1. Ni5CoPt8Fe2 [#121]: LDA (remark: doubtful: it includes the strain energy of another functional's geometry) energy of mixing from FePt4Ni3 and FePt4Co3 in the P-4m2 structure -2.204 meV/atom